Cl_i defect in amorphous In-Ga oxide, cation ratio In:Ga = 1:2, mean across sites / HISS + transition-state theory with r2SCAN prefactors (remark: a learned potential made the glass; not checked against measurements; a lower hop is often missed; one hop doesn't show how mobile it is) / log10 k_hop for Cl relocating by its lowest-barrier hop, k in s⁻¹, q = -1, 100 °C -8.3 / log10 k_hop for Cl relocating by its lowest-barrier hop, k in s⁻¹, q = -1, 250 °C -2.2 / log10 k_hop for Cl relocating by its lowest-barrier hop, k in s⁻¹, q = -1, 400 °C 1.2
interstitial molecular O2 in amorphous InGaZnO4, averaged over sites neighbouring voids / DD-PBE0 + transition-state theory with r2SCAN prefactors (remark: a learned potential made the glass; not checked against measurements; it may sooner change its charge at most sites; a lower hop is often missed; one hop doesn't show how mobile it is) / log10(Γ/s⁻¹) for O2 site-to-site hopping via the lowest barrier, q = 0, T = 100 °C -16.3 / log10(Γ/s⁻¹) for O2 site-to-site hopping via the lowest barrier, q = 0, T = 250 °C -8.1 / log10(Γ/s⁻¹) for O2 site-to-site hopping via the lowest barrier, q = 0, T = 400 °C -3.6